{"formula": "Sr3As2", "sg": "P-3m1", "xc": "GGA-PBEsol", "electron effective mass m* [m0]": 0.42}
{"formula": "LaPdSn", "sg": "P31m", "case": "Pd(Sn)^{0} center, 27-atom simulation cell, with respect to the elemental phases", "xc": "PET-MAD-S 1.6 (machine-learned potential)", "formation energy E_f [eV]": 0.5}
{"formula": "MnAu5In", "sg": "P4/mmm", "case": "Sn substituting for In, 1 in 4", "xc": "r²SCAN", "N(E) within ~0.4 eV of EF [states/eV per atom]": 0.368, "spin polarization around the Fermi energy [%]": -17.15, "net magnetic moment of the simulation cell (spin only) [μ_B]": 18.38, "max. atomic spin moment ms [μ_B]": 4.466}
{"formula": "Zn25Fe2Se27", "sg": "R3m", "case": "far pair", "xc": "r²SCAN", "net magnetic moment of the simulation cell (spin only) [μ_B]": 8, "max. atomic spin moment ms [μ_B]": 3.445}
{"formula": "KCuS", "sg": "P63/mmc", "case": "V(Cu)^{0} center, 24 atoms per supercell", "xc": "LDA", "remark": "doubtful", "net magnetic moment of the simulation cell (spin only) [μ_B]": 0.221, "max. atomic spin moment ms [μ_B]": 0.035}
{"formula": "Ru5Sn7", "sg": "I4mm", "case": "Bi(Sn) center (site 3 of 3), 14.3% Bi doping", "xc": "r²SCAN", "remark": "doubtful: the average over energy may be far from the value at the Fermi level itself, and can even change the other way", "N(E) within ~0.4 eV of EF [states/eV per atom]": 0.655}
{"formula": "HfSeTe", "sg": "Pm", "case": "sheet, 1 layer", "xc": "HSE06+D3(BJ)", "remark": "doubtful", "EA [eV]": 4.7}
{"formula": "Mg7Y3Ru", "sg": "P63/mmc", "case": "Ir(Ru) center, 1/4 substitution", "xc": "BLYP", "N(E) within ~0.4 eV of EF [states/eV per atom]": 0.675}
{"formula": "TaRuAu(110) slab", "sg": "I4mm", "case": "4.7 Å slab", "xc": "LAK", "calculated bandgap [eV]": 0.0}
{"formula": "V4W3Mn", "sg": "P4/mmm", "xc": "GGA-PBEsol", "lowest Γ-point phonon frequency excluding acoustic modes (imaginary reported as negative) [cm-1]": 62.04}
{"formula": "TiIrSi", "sg": "Pnma", "case": "Ti(Ir)^{0} center, 24-atom simulation cell, with respect to the elemental phases", "xc": "PET-OMat-S (machine-learned potential)", "formation energy E_f [eV]": 1.3}
{"formula": "Au3Ag", "sg": "P-6m2", "xc": "r²SCAN", "V/N [Å³ per atom]": 18}
{"formula": "NbAu", "sg": "P4/mmm", "xc": "PET-OMat-S (machine-learned potential)", "incompressibility [GPa]": 174}
{"formula": "pentamagnesium digallide(001) slab", "sg": "C2/c", "case": "6.8 Å slab", "xc": "HSE06", "calculated bandgap [eV]": 0.0}
{"formula": "La4YSe5", "sg": "I4/mmm", "case": "(110) surface, 8.9 Å film", "xc": "r²SCAN", "γ_surf [J/m²]": 0.5}
{"formula": "Co2PtNi9", "sg": "P-3m1", "xc": "PBEsol+DMFT", "largest long-lived d-shell local moment in the paramagnetic state [μ_B]": 1.552, "max. instantaneous d moment [μ_B]": 1.854}